## Cu₂KNaO₄ [Pmmn]
r2SCAN+U results
bulk modulus B: 45 GPa

## Ba₂O₅PRb [I4/mcm]
DFT-r2SCAN results
bulk modulus B: 65 GPa

## niobia [I4mm]
DFT-r2SCAN results
bulk modulus B: 168 GPa

## GeSi₇ [Pbam]
r2SCAN+rVV10 results
bulk modulus B: 91 GPa